First-principles data

hydroxylated (0001) surface of α-Al2O3 at a bridging OH coverage of 15.3 nm⁻², band of the O-H stretch of weakly hydrogen-bonded OH bonded to two Al (mixed with the O-H stretch of hydrogen-bonded OH bonded to two Al; one mode per cell) at the reacting site after the step O-H* + SiMe3Cl → O-SiMe3* + HCl, 1.4 nm² per periodic cell / GGA-PBEsol (remark: not checked against measurements; the product may have lower forms; rough, from few k-points) / infrared intensity (per cell, summed over both in-plane directions) 58 km/mol
silicon (100)-(2×1) surface with one NH2 group and one hydrogen atom per dimer and the groups lined up on one side of the row, band of the antisymmetric N-H stretch of NH2 bonded to Si (3 modes per cell) at the reacting site before the step N-H* + SiMe3(NMe2) → N-SiMe3* + HNMe2, 1.2 nm² per periodic cell / GGA-PBEsol (remark: not checked against measurements) / infrared intensity (per cell, field normal to the surface) 3.1 km/mol